Calculations on MoBr4 adsorbed on the Mo(110) surface precovered with 23.2 × 10^14 B atoms/cm² (1.12 nm² cell) with r2SCAN+rVV10//rev-vdW-DF2 (remark: the same calculation in rev-vdW-DF2 missed its lab check on clean surfaces; an adsorbed state may be short-lived; it may split as it lands; it binds differently on the clean surface) yield a weakening of adsorption relative to the clean surface (positive if weaker) of 5.94 eV.
Calculations on Co(acac)2 adsorbed on Si-terminated CoSi2(111) precovered with 4.0 Si per nm² (1.49 nm² cell, acac: acetylacetonate) with optB88-vdW//rev-vdW-DF2 (remark: the same calculation in rev-vdW-DF2 missed its lab check on clean surfaces; it binds differently on the clean surface) yield a weakening of adsorption relative to the clean surface (positive if weaker) of -0.31 eV.
Calculations on atomic H adsorbed on Ru(0001) precovered with 1.3 dmpd per nm² (1.59 nm² cell, dmpd: 2,4-dimethylpentadienyl) with optB88-vdW//rev-vdW-DF2 (remark: the same calculation in rev-vdW-DF2 missed its lab check on clean surfaces; the clean surface's cell may differ in width) yield a weakening of adsorption relative to the clean surface (positive if weaker) of 0.05 eV.
Calculations on Ni(iPr-amd)2 adsorbed on Ni/Si-terminated NiSi(111) precovered with 2.6 H per nm² (1.54 nm² cell, iPr-amd: N,N'-diisopropylacetamidinate) with RPBE//rev-vdW-DF2 (remark: the same calculation in rev-vdW-DF2 missed its lab check on clean surfaces; the surface itself rearranges; the layer rearranges into a higher form than its reference, and a lower one may exist; it binds differently on the clean surface) yield a weakening of adsorption relative to the clean surface (positive if weaker) of 0.80 eV.
With r2SCAN+rVV10//rev-vdW-DF2, we obtain for atomic H adsorbed on Ir(111) precovered with 1.9 (EtCp) per nm² (1.61 nm² cell) (remark: the same calculation in rev-vdW-DF2 missed its lab check on clean surfaces; the clean surface's cell may differ in width) a weakening of adsorption relative to the clean surface (positive if weaker) of 0.19 eV.
Calculations on atomic H adsorbed on Rh(211) precovered with 2.2 (Cp) per nm² (1.78 nm² cell) with RPBE//rev-vdW-DF2 (remark: the same calculation in rev-vdW-DF2 missed its lab check on clean surfaces; the clean surface's cell may differ in width) yield a weakening of adsorption relative to the clean surface (positive if weaker) of 0.12 eV.
Calculations on Ni(iPr-amd)2 adsorbed on Al/Ni-terminated NiAl(110) precovered with 7.3 CH3 per nm² (1.64 nm² cell, iPr-amd: N,N'-diisopropylacetamidinate) with rev-vdW-DF2 (remark: this method missed its lab check on clean surfaces; it binds differently on the clean surface) yield a weakening of adsorption relative to the clean surface (positive if weaker) of 1.01 eV.
With r2SCAN+rVV10//rev-vdW-DF2, we obtain for Al(C2H5)3 adsorbed on Al-terminated θ-CuAl2(001) precovered with 1.1 dmap per nm² (1.83 nm² cell, dmap: 1-dimethylamino-2-propoxide) (remark: the same calculation in rev-vdW-DF2 missed its lab check on clean surfaces; it may split as it lands; the clean surface's cell may differ in width) a weakening of adsorption relative to the clean surface (positive if weaker) of 0.04 eV.
With RPBE//rev-vdW-DF2, we obtain for SiF on Si-terminated C54 TiSi2(111) with 17.6 preadsorbed Si atoms per nm² (1.36 nm² cell) (remark: the same calculation in rev-vdW-DF2 missed its lab check on clean surfaces; the surface itself rearranges; the layer rearranges into a lower form than its reference; an adsorbed state may be short-lived; the layer has a lower arrangement that the search missed; the search may have missed a lower arrangement of the layer) a weakening of adsorption relative to the clean surface (positive if weaker) of -0.49 eV.
With optB88-vdW//rev-vdW-DF2, we obtain for SiHCl2 adsorbed on Si-terminated tetragonal MoSi2(112) precovered with 16.9 Si per nm² (1.24 nm² cell) (remark: the same calculation in rev-vdW-DF2 missed its lab check on clean surfaces; the surface itself rearranges; the layer rearranges into a lower form than its reference; an adsorbed state may be short-lived; the layer has a lower arrangement that the search missed) a weakening of adsorption relative to the clean surface (positive if weaker) of 0.02 eV.